Computed values

r2SCAN predicts that a (100)-oriented film of YTi2Ir2 (around 8 Å in thickness, indices relative to the ordered structure's axes, outermost Ir exchanged for Pt) has a magnetization M of 0.33 μB/atom.

PBEsol predicts that a (110)-oriented tetragonal ScZrRuCo surface [P4mm, #99] (4.5 Å thick film) has a magnetization M of 0.00 μB/atom.